Computed values

amorphous InGaZnO4 of low density (4.75 g/cm³), Zn atom (bonded to 4 O; 3.77 Å from the defect) at interstitial H (charge -1; as a hydroxyl; nearest metals Ga at 2.3 Å, Zn at 2.5 Å, Ga at 2.7 Å, Ga at 2.8 Å and Zn at 3.0 Å)
functional: r2SCAN
remark: such values missed their lab check; a learned potential made the glass; it may ionize in a larger cell; metals trap two of the electrons, and in HSE06 such forms are almost never as stable as charge +1; includes a lasting rearrangement of the glass
quadrupole coupling C_Q of ⁶⁷Zn: 38.1 MHz
field-gradient asymmetry η: 0.23

Mo(NH$_{3}$)Br$_{2}$_ads → MoBr$_{2}$_ads + NH$_{3}$_ads on Mo$_{2}$N(001) (β phase, Mo/N surface termination)
functional: rev-vdW-DF2
Mo-N distance in the transition state (breaking bond): 2.52 Å
magnitude of the transition state's imaginary frequency (rigid slab): 140 cm-1
net Bader charge on the adsorbate in the transition state: -0.48 e
zero-point correction to the forward barrier: -0.06 eV

wurtzite GaN (P63mc), Li on Ga's site, charge -2, no free-carrier scattering, 1e20 defects/cm³, averaged over directions
functional: PBEsol (partly with r²SCAN force constants) + T-matrix and Boltzmann transport
remark: the same calculation in r2SCAN missed its lab check on dopants that give free carriers; the defect's scattering is probably a little low
reduction of the lattice thermal conductivity at 300 K: 44 %
added thermal resistivity at 300 K: 3.5 m K/kW

an extra Al atom in amorphous SiO2 of ordinary density, built by bond switching, mean over cells' lowest sites
functional: r²SCAN+rVV10 on r²SCAN geometries
remark: not checked against measurements; the glass is a bond-switching model
transition level above valence band (+3/+2): 1.65 eV
transition level above valence band (+2/+1): 1.69 eV
transition level above valence band (+1/0): 3.87 eV

Ti$_{2}$CN (I4$_{1}$/amd), H in an interstitial position, energetically preferred site, H with 1 neighboring C, referenced to H$_{2}$ gas
functional: PBEsol on rescaled r²SCAN geometries
remark: not checked against measurements
solution energy (without zero-point energy): 1.41 eV
solution energy (with zero-point energy from r2SCAN): 1.59 eV

aqueous reaction of water with the InP model cluster In(OH)$_{2}$(H$_{2}$O)-PH$_{2}$ that breaks the In–P bond, 1 further explicit water, in pure water, hydrolysis
functional: LC-ωPBE-D3(BJ)/SMD//B3LYP-D4
remark: this method missed its lab check; includes the metal's uptake of water; the metal may hold too few waters
Gibbs energy of the reactant complex relative to the separated reactants (25 °C): 7.0 kJ/mol
Gibbs energy of the first transition state relative to the separated reactants (3 H transfers, 25 °C): 82.4 kJ/mol
Gibbs energy of the intermediate relative to the separated reactants (with the bond whole and no new group other than water on the metal, 25 °C): 33.1 kJ/mol
Gibbs energy of the product complex relative to the separated reactants (25 °C): 43.3 kJ/mol

(110) surface of molybdenum with a 2×1 superstructure of oxygen in threefold hollows at half-monolayer coverage, surface Mo atom (bonded to O and 10 Mo, and to Cl of the adsorbate; 1.1 Å below the adsorbate-free surface's top heavy atom; one of 2 alike) beside adsorbed atomic Cl, adsorbate coverage of 0.89 per nm²
functional: r²SCAN+rVV10
bond length Mo-O: 2.07 Å
shortest bond length Mo-Mo: 2.61 Å
longest bond length Mo-Mo: 3.22 Å
bond length Mo-Cl (to the adsorbate): 2.65 Å

•Si≡O_3 centre near the polar-face 4H-SiC/SiO$_{2}$ interface, 4.6 Å into the amorphous SiO2 from interface 1, the Si face, (0001), of 4H-SiC against SiO2, total charge 0, reaction: Si• + HCl → Si-Cl + H
functional: HISS
remark: one path at one site in one model; not checked against measurements
reaction energy (final less initial state): -0.30 eV

rutile TiO2, (110) film strained 25% of the way to the lattice of MoO2, space group Imma, the ideal rutile cell's axes a ≤ b, single domain at 0 K and fixed strain
functional: r²SCAN+rVV10 with PBEsol's Born charges and ε∞
remark: this method missed its lab check; undoped rutile TiO2 comes out much too soft
permittivity between fields of ±1 MV/cm (normal to the film): 133
polarization induced by 1 MV/cm (normal to the film): 11.72 μC/cm²
energy density stored at 1 MV/cm (normal to the film): 5.57 J/cm³

gas-phase dissociative electron attachment e⁻ + GaMe2(OCH2CF3) → GaMe(OCH2CF3)⁻ + CH3
functional: PBE0-D3(BJ)//ωB97X-D3(BJ)
remark: not checked against measurements
thermochemical threshold energy at 0 K: 1.37 eV

clean Ru(0001), ordered monolayer of the sulfonic acid C4H10O3S (R-SO3H → RSO3* + ½ H2, R = butyl)
functional: rev-vdW-DF2
remark: not checked against measurements; a small difference, which magnifies errors
reaction energy per added molecule (on going from 3.17 to 3.97 per nm², negative if favourable): -2.0 eV
reaction energy per added molecule (on going from 3.97 to 4.54 per nm², negative if favourable): -2.3 eV

non-crystalline In–Ga–Zn oxide with [In]:[Ga]:[Zn] = 2:1:1, Ga atom (neighbours O at 1.83, 1.84 and 1.90 Å; H at 1.64 Å; nearest metal Zn at 2.84 Å; 1.64 Å from the defect) at an O vacancy holding two H (charge +2; as one H on metal and a hydroxyl; the missing O was bonded to 2 Ga and 1 Zn; nearest metals Ga at 1.8 Å, Ga at 1.9 Å, Zn at 2.1 Å, Ga at 2.5 Å and Ga at 3.7 Å)
functional: r2SCAN
remark: not checked against measurements; a learned potential made the glass; without the cell's charged background, about 0.2 eV higher per unit of positive charge; with the core hole its sign may differ
initial-state Ga 1s binding-energy shift (relative to its element's mean in the defect-free film): 0.58 eV
initial-state Ga 1s binding-energy shift (relative to the same atom without the defect): 0.47 eV

non-crystalline In–Ga–Zn oxide with [In]:[Ga]:[Zn] = 5:1:6, O atom (bonded to 2 In and 2 Zn; 3.67 Å from the defect) at interstitial H (charge -1; as a hydroxyl; nearest metals Zn at 2.1 Å, In at 2.4 Å, Zn at 2.5 Å, Zn at 2.6 Å and Zn at 2.9 Å)
functional: HSE06 on r²SCAN geometries
remark: such values missed their lab check; a learned potential made the glass; the structure isn't a minimum in HSE06; it may ionize in a larger cell; metals trap two of the electrons, and in HSE06 such forms are almost never as stable as charge +1; includes a lasting rearrangement of the glass
quadrupole coupling C_Q of ¹⁷O: 2.42 MHz

TiSi2 (Fddd), Co on Ti's site, with a the shortest axis and c the longest
functional: r2SCAN
relaxation volume (192-site supercell): -7.9 Å³
distance from the defect atom to the nearest Si atom: 2.47 Å
Bader charge of the Co defect atom: -0.17 e

polar orthorhombic (Pca21) Hf$_{0.5}$Zr$_{0.5}$O$_{2}$ with Ce on 6.25% of the cation sites, (111)-oriented film, ε = +3% (biaxial), one Hf$_{15}$Zr$_{15}$Ce$_{2}$O$_{64}$ special quasirandom structure, monodomain, x1 along the long cell axis, x3 along P referenced to fluorite
functional: PBEsol
remark: not checked against measurements
piezoelectric constant e33: -1.87 C/m²
piezoelectric constant e31: -3.41 C/m²
piezoelectric constant e32: -2.38 C/m²
piezoelectric constant e15: -0.50 C/m²
piezoelectric constant e24: 0.80 C/m²

NbIr (Pmma)
functional: r2SCAN
remark: not checked against measurements; the phonons aren't converged; the lattice has imaginary phonons at 295 K in one or more functionals
product ρλ of resistivity and mean free path (constant mean free path, along a): 10.8 ×10⁻¹⁶ Ω m²
product ρλ of resistivity and mean free path (constant mean free path, along b): 6.63 ×10⁻¹⁶ Ω m²
product ρλ of resistivity and mean free path (constant mean free path, along c): 8.53 ×10⁻¹⁶ Ω m²
product ρλ of resistivity and mean free path (constant mean free path, averaged over directions): 8.33 ×10⁻¹⁶ Ω m²